Calculated properties

compound	space group	functional	remark	result
cubic ZrIrP	F-43m, No. 216	r2SCAN meta-GGA	-	mean electron mass 0.19 electron masses
tetragonal MgPtNiZn	I-4m2, No. 119	PET-OMat-S (machine-learned potential)	without LO-TO splitting	top optical phonon 306 cm⁻¹
hexagonal ordered Si0.5Ge0.5	P-6m2, No. 187	PET-OMAD-S (machine-learned potential)	-	volume 21.2 Å³ per atom
rhombohedral Mg7S5SeTe	R3m, No. 160	r2SCAN meta-GGA	doubtful: it includes the strain energy of another functional's geometry	energy of formation -1.50 eV per atom